Calculated properties

When a surface Mo atom (bonded to H and 10 Mo, and to C and Ga of the adsorbate; 0.1 Å above the adsorbate-free surface's top heavy atom; one of 2 alike) beside intact adsorbed GaEt3 on clean Mo(110) (coverage 0.89 per nm²) is calculated with r²SCAN+rVV10 (remark: at best metastable, as a reacted form is lower), the interatomic distance between bonded Mo and H atoms is 2.08 Å, the smallest bonded Mo–Mo distance is 2.71 Å, the Mo-Mo bond length (max) is 3.18 Å, the substrate–adsorbate bond distance d(Mo–C) is 2.60 Å and the substrate–adsorbate bond distance d(Mo–Ga) is 2.69 Å.

When the electron-impact fragmentation of AlCl3(AsH3) gas into the anion AlCl3⁻ and the cation AsH3⁺ is calculated with r²SCAN-D4//ωB97X-D3(BJ) (remark: not checked against measurements), the 0 K thermochemical limit for the reaction is 8.89 eV.

We ran ωB97M-V//ωB97X-D3(BJ) on gaseous SeH(OiPr) (name: hydrido(isopropoxo)selenium) (remark: not checked against measurements; spin-contaminated) and found that its vertical detachment energy (VDE) of the anion is 2.25 eV.

We ran HSE06 on r²SCAN geometries on a Ga atom (bonded to 4 O at 1.82 to 1.93 Å) in amorphous indium gallium oxide with an atomic In:Ga ratio of 3:1 (defect-free, quenched sample 3) (remark: such values missed their lab check; a learned potential made the glass; the sign means little, as η is near 1) and found that its C_Q(⁷¹Ga) is 17.8 MHz.

We ran r²SCAN on Cr on Co's site in fluorite-type CoSi2 in Fm-3m (remark: not checked against measurements) and found that its lowest principal elastic dipole moment (positive sign: defect expands the lattice) is 3.8 eV, its intermediate eigenvalue of the elastic dipole tensor (positive for lattice expansion) is 11.6 eV and its largest principal value of the elastic dipole tensor (positive for lattice expansion) is 11.6 eV.

We ran transition-state theory on r²SCAN+rVV10 on MoO2Br2 adsorbed on a full inhibitor layer of acetic acid (bound by AcOH + NH2* → C2H3O2* + NH3; 4.3 per nm²), less one molecule per cell, on amorphous Si3N4 film surface with NH2 and NH site densities of 4.3 and 4.3 nm⁻², respectively (1.16 nm² cell) (remark: not checked against measurements; one patch of a glass that a learned potential made; the slab has a lower form; with estimated vibrations) and found that its Arrhenius Ea for molecular desorption at 400 °C is 1.34 eV, its log10 of the attempt frequency for molecular desorption in s⁻¹ at 400 °C is 17.9, its log10 of the rate constant for non-dissociative desorption in s⁻¹ at 250 °C is 4.9, its log10 of the rate constant for non-dissociative desorption in s⁻¹ at 400 °C is 7.8 and its log10 of the rate constant for non-dissociative desorption in s⁻¹ at 550 °C is 9.6.

When the 4H polytype of SiC (P6₃mc) in which nitrogen occupies 1.56% of the carbon sites (7.6×10²⁰ dopants per cm³) (periodic array of neutral dopants, site beside 4 Si (quasi-cubic), at the undoped r2SCAN lattice, site symmetry 3m, no spin-orbit coupling) is calculated with LAK on r²SCAN geometries (remark: the same calculation in HSE06 missed its lab check; another form is close in energy, and other methods may prefer it), the electron optical mass parallel to c for the rigid-band host at equal carrier concentration is 0.566 m₀ and the optical effective mass perpendicular to the c axis (undoped host, rigid bands, same electron concentration) is 0.388 m₀.

When charge-compensated Gd/Sc co-doped polar orthorhombic HfO2 (Pca2_1) with Gd on 3.12% and Sc on 3.12% of cation sites and vacancies on 1.56% of O sites (stress-free, one quasi-random Hf30GdScO63 cell, uniform polarization reversal with the polar and spacer layers swapping roles) is calculated with r²SCAN+rVV10, the average anion displacement relative to the cations is 0.552 Å and the path-averaged effective charge of an anion is -1.94 e.

We ran PBE0-D3(BJ) on r²SCAN+rVV10 geometries on one Cl2 molecule in a-SiO2 after densification (at one cell's lowest site, centred 2.48 Å from the nearest atom of the undisturbed glass, closest contact Cl to O 2.61 Å) (remark: not checked against measurements; the glass is a bond-switching model; for the intact gas, which may also react with the glass) and found that its solution energy (relative to the free gas, negative if bound) is 0.41 eV.

When Sb on Se's site in free-standing monolayer 1T-PtSe2 is calculated with HSE (remark: a hybrid suits the metal reservoir poorly; not checked against measurements), the E_f (q = 0) vs. solid Sb and solid Se is 1.19 eV.

We ran r²SCAN+rVV10 on Mo(NMe2)4 adsorbed on Si(100)-(2×1), with one H on each dimer atom (coverage 0.85 per nm², intact) (remark: the gap nearly closes, so it's sensitive to the cell and method) and found that its energy cost of deforming the surface to its adsorbed geometry is 0.01 eV, its deformation energy of the adsorbate is 0.03 eV, its interaction energy between the deformed adsorbate and the deformed surface is -0.72 eV and its E_ads,nl (nonlocal dispersion part of the adsorption energy) is -0.56 eV.

We ran GGA-PBEsol on Mg and Hf co-doped wurtzite AlN (16.7% and 16.7% of cation sites, respectively) ((0001) film at +1% biaxial strain, one quasi-random Al32Mg8Hf8N48 cell) (remark: not checked against measurements) and found that its a is 3.276 Å and its unit-cell dimension along the c axis is 4.973 Å.

We ran r²SCAN on an In atom (with a share of the trapped electrons; neighbours O at 2.17, 2.18, 2.22 and 2.25 Å; nearest metal In at 2.94 Å; 3.19 Å from the defect) at interstitial H (charge -1; as a hydroxyl; nearest metals Zn at 2.2 Å, Ga at 2.2 Å, Ga at 2.6 Å, Zn at 2.8 Å and In at 3.1 Å) in amorphous InGaZnO4 (remark: not checked against measurements; a learned potential made the glass; metals trap two of the electrons, and in HSE06 such forms are almost never as stable as charge +1; includes a lasting rearrangement of the glass; without the cell's charged background, about 0.2 eV higher per unit of positive charge; with the core hole its sign may differ) and found that its initial-state In 1s core-level binding energy shift relative to the In average in the defect-free film is 0.45 eV and its initial-state chemical shift of the In 1s XPS binding energy from the same atom's defect-free value is 0.49 eV.

We ran r²SCAN+rVV10 on single Sr atom on freestanding pristine monolayer GaS (where it lands, in a periodic sheet of 64 atoms) and found that its HOMO energy referenced to vacuum at the atom-bearing face is -3.60 eV and its LUMO energy relative to the vacuum level on the atom's side is -2.24 eV.

When the gas-phase dissociative electron attachment e⁻ + ZnMe(NSi2H6) → ZnMe⁻ + NSi2H6 is calculated with r²SCAN-D4//ωB97X-D3(BJ) (remark: not checked against measurements), the 0 K thermochemical limit for the reaction is 3.14 eV.

When the 49.1°[111] (0 1 -1)/(-4 5 -1) ATGB in fcc Rh is calculated with r²SCAN, the r_max of the interstitial voids (to the nearest nucleus) is 2.15 Å.

When Nb(CH3O)3(ads) on NbSi2(10-12) with Si termination is calculated with optB88-vdW//rev-vdW-DF2 (remark: the same calculation in rev-vdW-DF2 missed its lab check), the formation energy referenced to solid Nb and gas-phase CH4, H2O and H2 is -0.63 eV.

When the gas-phase dissociation SiMe2Et⁻ → SiMeEt + CH3⁻ is calculated with ωB97M-V//ωB97X-D3(BJ) (remark: not checked against measurements), the ΔE of dissociation at 0 K is 3.49 eV.

When Ga1 P1 in F-43m, #216 (in tension along [100], other stresses relaxed) is calculated with RPBE, the true stress at 30% elongation is 22.1 GPa, the true stress at 32.5% elongation is 22.3 GPa, the true stress at 35% elongation is 22.2 GPa and the true stress at 37.5% elongation is 21.5 GPa.

We ran rev-vdW-DF2 on SiHF3* -> SiF3* + H* on δ-Ni2Si(100) with Ni termination, in the b < a < c setting (remark: it probably has a faster way to split) and found that its transition-state Si–H bond length for the bond being broken is 2.21 Å, its ν_imag of the transition state (magnitude, slab frozen) is 257 cm^-1, its net adsorbate charge at the transition state from Bader analysis is -0.16 e and its ZPE correction to the forward barrier is -0.05 eV.

We ran LAK + Boltzmann transport with a constant mean free path on Si3 Ti5 in P63/mcm, #193 (r2SCAN structure) (remark: not checked against measurements) and found that its orbital magnetoresistance with the field perpendicular to the current (three-axis average, field × mean free path = 100 T nm) is 1.1 %, its orbital magnetoresistance with the field perpendicular to the current (three-axis average, field × mean free path = 1000 T nm) is 30 %, its longitudinal orbital magnetoresistance Δρ/ρ at Bℓ = 100 T nm, averaged over three axes is 0.36 % and its longitudinal orbital magnetoresistance Δρ/ρ at Bℓ = 1000 T nm, averaged over three axes is 8.3 %.

We ran TASK on r²SCAN geometries on InGaZnO4 (R3m) with Si on 6.25% of the Ga sites (7.7×10²⁰ cm⁻³) (crystal with Ga and Zn in separate layers, periodic array of neutral dopants, at the undoped r2SCAN lattice, no spin-orbit coupling) (remark: the same calculation in HSE06 missed its lab check) and found that its electron optical mass parallel to c for the rigid-band host at equal carrier concentration is 0.414 m₀ and its optical effective mass perpendicular to the c axis (undoped host, rigid bands, same electron concentration) is 0.396 m₀.

When RhCl(CO)* → RhCl* + CO* on Al/Rh-terminated RhAl(110) is calculated with r²SCAN+rVV10//rev-vdW-DF2 (remark: this method puts whole depositions too far uphill), the reaction energy with each species adsorbed separately is 0.54 eV.

When CsCl-type IrAl(110) with one C adatom per surface cell (101 Å² surface cell) is calculated with PBEsol+SOC + Boltzmann transport (remark: the same calculation in r2SCAN missed its lab check on pure metals; a wider cell would probably scatter more), the 1 − p, with p the Fuchs specularity parameter (0 for specular reflection) is 0.272, the dρ/d(1/t) per surface in the thick-film limit, averaged over transport directions is 11.82 μΩ cm nm, the surface-scattering contribution to the resistivity–thickness product per surface, thick-film limit, current along [001] is 7.24 μΩ cm nm, the surface-scattering contribution to the resistivity–thickness product per surface, thick-film limit, current along [1-10] is 16.27 μΩ cm nm, the σd (diffuse scattering, per defect) is 8.1 Å² and the resistivity-thickness product increment from surface defects, per unit areal density (1 nm⁻²), referenced to the clean surface is 3.50 μΩ cm nm.

When the Br + Ru system (two neutral atoms in free space) (lowest electronic state found) is calculated with scalar-relativistic r²SCAN, the HOMO energy at 1.3 Å is -4.63 eV, the HOMO energy at 1.4 Å is -4.64 eV, the HOMO energy at 1.5 Å is -5.08 eV, the HOMO energy at 1.6 Å is -4.97 eV, the HOMO energy at 1.8 Å is -4.80 eV and the HOMO energy at 2 Å is -4.73 eV.

We ran HSE06+rVV10 on r²SCAN+rVV10 geometries on one Pd atom on a free-standing pristine MoS2 monolayer with the trigonal prismatic 1H structure (where it lands, in a periodic sheet of 81 atoms) and found that its HOMO energy referenced to vacuum at the atom-bearing face is -6.15 eV and its LUMO energy relative to the vacuum level on the atom's side is -4.11 eV.

When the reaction Si-O + HCl → Si-Cl + H-O of one molecule with one Si-O bond in PSG with a cation fraction P/(P + Si) of 1/9 (model Si32P4O74) (mean over 3 typical bonds) is calculated with r²SCAN on r²SCAN+rVV10 geometries (remark: the same calculation in r2SCAN+rVV10 missed its lab check on reaction energies; the glass is a bond-switching model), the energy of reaction from the separated gas molecule and glass, negative when energetically favored is 1.00 eV.

We ran transition-state theory on r²SCAN+rVV10 on the reaction C5H5* + H* → CpH (ligand's removal by adsorbed hydrogen; following CpH → C5H5* + H*) on clean Ir(111) (1.02 nm² cell) (remark: not checked against measurements; the products lie above the transition state) and found that its log10[k(100 °C)/s⁻¹] is 1.1, its log10[k(200 °C)/s⁻¹] is 3.6, its log10[k(300 °C)/s⁻¹] is 5.3 and its log10[k(400 °C)/s⁻¹] is 6.4.

We ran HSE06 on r²SCAN geometries on a Ga atom (bonded to 5 O at 1.87 to 2.02 Å) in amorphous phase of In-Ga-Zn-O with 1:4:1 cation stoichiometry (defect-free, quenched sample 2) (remark: such values missed their lab check; a learned potential made the glass) and found that its C_Q(⁷¹Ga) is -17.3 MHz.

We ran RPBE//r²SCAN+rVV10 on the reaction O-H* + Sn(tBu)(NMe2)3 → O-Sn(tBu)(NMe2)2* + HNMe2 (first ligand exchange) on β-phase Ga2O3(010) surface after hydroxylation, with areal densities of 5.8 nm⁻² for terminal OH and 5.8 nm⁻² for bridging OH (1.37 nm² cell) (remark: not checked against measurements) and found that its adsorption energy before reaction (negative if bound) is 0.39 eV and its ΔE_rxn from the separated reactants to the separated products, at the most favourable site found is 0.34 eV.

When an inhibitor layer of 1-octanethiol (bound by OctSH → C8H17S* + ½ H2) on clean W(110) (1.48 nm² cell) is calculated with optB88-vdW//r²SCAN+rVV10 (remark: r2SCAN+rVV10 missed its lab check on layers' densities and losses), the maximum coverage before sites run out or added molecules gain over 2.0 eV less than the first is 6.1 molecules per nm².

We ran LAK on r²SCAN geometries on an O atom (bonded to 1 In, 1 Ga and 1 Zn; 2.74 Å from the defect) at an O vacancy holding one H (charge +1; as H on metal; the missing O was bonded to 1 In and 2 Ga; nearest metals In at 1.9 Å, Ga at 2.4 Å, Ga at 2.7 Å, Zn at 3.2 Å and Zn at 3.3 Å) in amorphous phase of In-Ga-Zn-O with 2:1:1 cation stoichiometry (remark: such values missed their lab check; a learned potential made the glass) and found that its ¹⁷O C_Q is 5.09 MHz.